Simulation summary

| formula | symmetry | case | theory | result |
|---|---|---|---|---|
| Co3Pd | P63/mmc, No. 194 | - | WC | total magnetic moment per atom 1.43 μB per atom |
| Hf2ZrN | Pnna | - | PET-MAD-S 1.6 (machine-learned potential) | formation energy per atom -1.04 eV atom⁻¹ |
| Cs3K3S2Se3Te | R3, No. 146 | - | DFT-PBEsol | speed of sound (shear waves, polycrystal) 1.455 km/s; elastic Debye temperature θD 143.4 K |
| Fe4NiPd4 | I4/mmm, No. 139 | (001) surface, 7.2 Å film | HISS | calculated bandgap energy 0.00 eV |